| formula | system | functional | remark | W 4f7/2 BE (vs. EF, one-point calibration to experiment) [eV] | EB(W 4f7/2) − EB(substrate W 4f7/2) [eV] |
|---|---|---|---|---|---|
| bare W(110) slab | surface W atom (bonded to 10 W, and to N of the adsorbate; 0.1 Å above the adsorbate-free surface's top heavy atom; one of 2 alike) beside reacted Hf(NMe2)4 (split into C8H23HfN4 (on W) and H (on W)), adsorbed at a surface density of 0.88 × 10¹⁴ per cm² | PBEsol ΔSCF on r2SCAN+rVV10 geometries | its lab check passed, but had no case like this; other products may be lower | 31.18 | -0.21 |